Simulation summary

CaCuI3 [C2/m, no. 12]; r2SCAN+rVV10; pressure coefficient of the mean refractive index: 28.05 10⁻³ per GPa; maximum stress-optic constant C: 22.7 per TPa; highest AO figure of merit for longitudinal acoustic waves: 35.9 10⁻¹⁵ s³/kg; largest Brillouin scattering figure of merit n⁷p²/ρv: 875.2 10⁻⁹ m² s/kg
RbAgO [I4/mmm, no. 139]; r2SCAN+rVV10; pressure coefficient of the mean refractive index: 20.38 10⁻³ per GPa; maximum stress-optic constant C: 19.1 per TPa; highest AO figure of merit for longitudinal acoustic waves: 24.12 10⁻¹⁵ s³/kg; largest Brillouin scattering figure of merit n⁷p²/ρv: 259.4 10⁻⁹ m² s/kg
defect chalcopyrite HgAl2Te4; r2SCAN+rVV10; pressure coefficient of the mean refractive index: 23.28 10⁻³ per GPa; maximum stress-optic constant C: 42.28 per TPa; highest AO figure of merit for longitudinal acoustic waves: 32.95 10⁻¹⁵ s³/kg; largest Brillouin scattering figure of merit n⁷p²/ρv: 830 10⁻⁹ m² s/kg
Rb2SnP2 [Ibam]; DFT-r2SCAN; pressure coefficient of the mean refractive index: 10.24 10⁻³ per GPa; maximum stress-optic constant C: 43.5 per TPa; highest AO figure of merit for longitudinal acoustic waves: 24.98 10⁻¹⁵ s³/kg; largest Brillouin scattering figure of merit n⁷p²/ρv: 405.5 10⁻⁹ m² s/kg
KI5O13 [C2]; r2SCAN+rVV10; pressure coefficient of the mean refractive index: 40.50 10⁻³ per GPa; maximum stress-optic constant C: 26.73 per TPa; highest AO figure of merit for longitudinal acoustic waves: 67.7 10⁻¹⁵ s³/kg; largest Brillouin scattering figure of merit n⁷p²/ρv: 788.1 10⁻⁹ m² s/kg
Tl2Mo2O7 [P-1, no. 2]; r2SCAN+rVV10; pressure coefficient of the mean refractive index: 37.76 10⁻³ per GPa; maximum stress-optic constant C: 39.17 per TPa; highest AO figure of merit for longitudinal acoustic waves: 91.7 10⁻¹⁵ s³/kg; largest Brillouin scattering figure of merit n⁷p²/ρv: 1025 10⁻⁹ m² s/kg
Na3H3Se2S [P3m1, no. 156]; DFT-r2SCAN; pressure coefficient of the mean refractive index: 23.54 10⁻³ per GPa; highest AO figure of merit for longitudinal acoustic waves: 18.72 10⁻¹⁵ s³/kg; largest Brillouin scattering figure of merit n⁷p²/ρv: 437.4 10⁻⁹ m² s/kg
KBrCl2 [Pbca, no. 61]; r2SCAN+rVV10; pressure coefficient of the mean refractive index: 59.09 10⁻³ per GPa; highest AO figure of merit for longitudinal acoustic waves: 128.86 10⁻¹⁵ s³/kg; largest Brillouin scattering figure of merit n⁷p²/ρv: 1498.8 10⁻⁹ m² s/kg